Computed values

1. CsV(SO$_4$)$_2$ [P$\bar{3}$]: r²SCAN+U mean Bader basin volume (Cs) 36.1 Å³, mean Bader basin volume (V) 8.0 Å³, mean Bader basin volume (S) 3.5 Å³, mean Bader basin volume (O) 15.6 Å³
2. CaPd$_4$Ag$_2$ [I4/mmm]: r2SCAN resistivity times mean free path along worst axis 21.8 ×10⁻¹⁶ Ω m²
3. RbFeU$_2$S$_4$ [Cmcm]: r2SCAN magnetisation 0.18 T, spin polarisation at Fermi level 94 %
4. HfTa$_5$C$_5$ [C2/m]: r2SCAN unscreened plasma energy of free electrons 3.93 eV, least unscreened plasma energy over polarisations 3.48 eV, lowest plasmon 23.43 eV, sunlight absorbed by an opaque piece 46 %, daylight through a 10 nm film 24 %, width of hyperbolic range 0.00 eV
5. CrRu$_4$Ga$_3$ [I4/mmm]: r2SCAN (remark: metallic, and in good metals electrons carry most of the heat) bulk over shear modulus 2.08, longitudinal sound speed 5.94 km/s, transverse sound speed 3.22 km/s, mean sound speed 3.59 km/s, Debye temperature 450 K, minimum lattice thermal conductivity 1.2 W/(m K)
6. BaAg$_4$Sn$_6$ [P$\bar{6}$m2]: r2SCAN field gradient Vzz (Ba) -1.60 ×10²¹ V/m², field gradient's asymmetry (Ba) 0.00, quadrupole coupling size (Ba) 9.16 MHz, highest NQR line (Ba) 4.58 MHz
7. C$_{11}$H$_{24}$BrNO$_2$ [P$\bar{1}$]: r²SCAN+rVV10 formation energy -0.29 eV per atom
8. RhPt$_2$ [Immm]: r2SCAN reflectance (450 nm) 71 %, reflectance (550 nm) 75 %, reflectance (633 nm) 76 %, reflectance (650 nm) 76 %
9. Y$_2$RuGe$_2$ [C2/m]: r2SCAN elastic constant (C44) 58.6 GPa, elastic constant (C55) 52.0 GPa, elastic constant (C66) 72.9 GPa, elastic constant (C15) -8.7 GPa, elastic constant (C25) 1.3 GPa, elastic constant (C35) 12.6 GPa
10. Pr$_5$GeSi$_2$ [I4/mcm]: r2SCAN formation energy -0.71 eV per atom
11. Pb3Po2At2 [C2/m]: r²SCAN+rVV10 nearest neighbours (Pb–Po) 3.16 Å, nearest neighbours (Pb–At) 3.30 Å
12. cubic trimagnesium diarsenide [Ia$\bar{3}$]: HSE06 theoretical band gap 2.05 eV; vs experiment: band gap = 2.6 eV (cubic)
13. ZrGa2 [I41/amd]: r2SCAN field gradient Vzz (Zr) -1.84 ×10²¹ V/m², field gradient's asymmetry (Zr) 0.63, quadrupole coupling size (Zr) 7.81 MHz, highest NQR line (Zr) 2.20 MHz
14. Tm$_4$B$_3$C$_4$ [P$\bar{1}$]: r2SCAN permittivity at 633 nm (ε1) 5.5, permittivity at 633 nm (ε2) 8.1
15. NaBi$_6$O$_4$(AsO$_4$)$_4$ [P$\bar{1}$]: r2SCAN states at Fermi level with spin-orbit coupling 0.32 per eV per atom
16. ScBi$_2$ [I4/mmm]: r²SCAN+rVV10 absorption of a small sphere in water (400 to 700 nm) 17 μm²/μm³, absorption of a small sphere in water (700 to 1350 nm) 4.5 μm²/μm³
17. La$_2$Ag$_6$Zn [P$\bar{3}$m1]: r2SCAN electrons per atom (filled shells, La 5d) 2.4, band centre from the Fermi level (filled shells, La 5d) -2.13 eV, electrons per atom (filled shells, La 4f) 0.1, band centre from the Fermi level (filled shells, La 4f) -2.07 eV, electrons per atom (filled shells, Ag 4d) 9.8, band centre from the Fermi level (filled shells, Ag 4d) -5.02 eV
18. C6H2K2N2O4 [Pnma]: r²SCAN+rVV10 electron density of states mass 1.9 m_e, effective density of conduction states at 300 K 6.6e+19 per cm³, distance to the next conduction band 0.00 eV, hole mass 8.1 m_e, hole density of states mass 8.5 m_e, effective density of valence states at 300 K 6.2e+20 per cm³
19. Ca$_3$Zn$_3$Al$_8$ [Immm]: r2SCAN formation energy -0.24 eV per atom
20. BaSr$_2$Sn$_3$O$_9$ [C2]: r2SCAN electron density of states mass 0.30 m_e, effective density of conduction states at 300 K 4.2e+18 per cm³, distance to the next conduction band 1.25 eV, hole mass 1.9 m_e, hole density of states mass 4.8 m_e, effective density of valence states at 300 K 2.7e+20 per cm³
21. Ni$_6$PtCu$_5$ [Immm]: r2SCAN site moments (Pt) 0.25 μB
22. La$_5$Ga$_2$Te [I4/mcm]: r2SCAN mean Bader charge (La) 1.00 e, mean Bader charge (Ga) -1.74 e, mean Bader charge (Te) -1.53 e
23. CoPO$_4$·H$_2$O [C2/c]: r²SCAN+U hole mass (at 14° from c) 2.0 m_e, hole mass (along b) 2.1 m_e, hole mass (at 14° from the normal to the bc plane) 10 m_e
24. Cs$_2$Rb$_2$ZnBi$_2$ [R$\bar{3}$m]: r²SCAN+rVV10 electron mass (in the ab plane) 0.24 m_e, electron mass (along c) 0.26 m_e
25. MgZrIr$_2$ [Fm$\bar{3}$m]: r2SCAN volume 16.3 Å³ per atom
26. MgZrNi2Sb2 [I-42d]: HSE06 theoretical least direct gap 0.41 eV, theoretical band gap with spin-orbit coupling 0.40 eV, theoretical least direct gap with spin-orbit coupling 0.40 eV
27. Fe$_{10}$Al$_6$B [P$\bar{3}$1m]: r2SCAN states at the Fermi level per eV per atom of its element (Fe 3d) 0.73, states at the Fermi level per eV per atom of its element (Al 3p) 0.17, states at the Fermi level per eV per atom of its element (B 2p) 0.23
28. trigonal rubidium potassium molybdenum oxide RbK₃Mo₂O₈ [P3̄m1, no. 164]: HSE06 theoretical band gap 6.02 eV
29. K$_2$PaTeO$_6$ [P4mm]: r2SCAN interband ε2 (0.5 eV) 0.00, interband ε2 (0.75 eV) 0.00, interband ε2 (1 eV) 0.00, interband ε2 (1.25 eV) 0.00, interband ε2 (1.5 eV) 0.00, interband ε2 (2 eV) 0.00
30. V$_2$FeB$_2$ [Immm]: r2SCAN field gradient Vzz (V) 1.34 ×10²¹ V/m², field gradient's asymmetry (V) 0.43, quadrupole coupling size (V) 1.68 MHz, highest NQR line (V) 0.354 MHz, field gradient Vzz (Fe) 2.54 ×10²¹ V/m², field gradient's asymmetry (Fe) 0.46
31. KReOBr$_4$ [C2/m]: r2SCAN mean spins with what they induce (Re) 1.95 μB
32. C4H9N7 [P21/m]: HSE06 theoretical least direct gap 6.58 eV, theoretical band gap with spin-orbit coupling 6.46 eV